Computed values

| formula | space group | case | theory | computed band gap [eV] | experimental value |
|---|---|---|---|---|---|
| monoclinic Nb₂TiSe₆ | C2/m | - | r2SCAN+rVV10 | 0.00 | - |
| rhombohedral Mo₂C (dimolybdenum carbide) | R-3m | (11-20)-oriented surface, 8.9 Å thick film | HISS | 0.00 | bulk Mo2C (phase not stated): band gap 0 eV (a metal, no gap) |
| Ni4Pt4Cu | I4/mmm | - | PBEsol+DMFT | 0.00 | - |
| tetragonal ZrRuPdGa (100) surface | I-4m2 | 4.2 Å thick film | HSE06 hybrid DFT | 0.00 | - |
| monoclinic V₁₀Mo (100) surface | C2/m | 10.6 Å thick film | r2SCAN+D3(BJ)-ATM | 0.00 | - |
| Ir2CoPt | R3m | (11-20) surface, 6.7 Å film | HISS | 0.00 | - |
| trigonal V₂Fe (11-20) surface | P-3m1 | 8.1 Å thick film | HISS | 0.00 | - |
| ZrNiSi | I4/mmm | (001) surface, 19.4 Å film | rMS-RPBEl | 0.00 | - |
| orthorhombic ordered Mg₀.₅Hg₀.₅Se | Pmn2₁ | - | HSE06 hybrid DFT | 1.34 | - |
| monoclinic HfNb₂MoC₄ (010) surface | C2/m | 6.3 Å thick film | HSE12s | 0.00 | - |
| tetragonal BaCdBiF (100) surface | P4/nmm | 6.9 Å thick film | HSE06 hybrid DFT | 0.61 | - |
| trigonal FeCoNi₂ (11-20) surface | P-3m1 | 4.9 Å thick film | HSE06 hybrid DFT | 0.00 | - |
| Heusler Ni2MnSn | Fm-3m | (110) surface, 6.3 Å film | r2SCAN meta-GGA | 0.00 | - |
| orthorhombic ordered Hf₀.₇Zr₀.₃ (100) surface | Immm | 9.6 Å thick film | HSE06 hybrid DFT | 0.00 | - |
| monoclinic InAl₃BP₅ | Cm | - | PBE0 | 1.76 | - |
| HfCu2 | P6/mmm | (10-11) surface, 20.1 Å film | HSEsol | 0.00 | - |